Computed values

Calculations on a surface Si atom (bonded to F and 2 Si, and to O of the adsorbate; 1.4 Å below the adsorbate-free surface's top heavy atom; Si-F 1.61 Å, Si-Si 2.35 Å, Si-adsorbate O 1.65 Å) beside reacted H2O2 (split into 2 × OH (on Si)) on Si(100)-(2×1), with one F on each dimer atom (coverage 0.85 per nm²) with HSE06 ΔSCF on r²SCAN+rVV10 geometries (remark: other products may be lower) yield an EB(Si 2p3/2) (adsorbate-free surface E_vac = 0, calibrated to one experimental line) of 107.87 eV and an EB(Si 2p3/2) − EB(substrate Si 2p3/2) of 2.15 eV.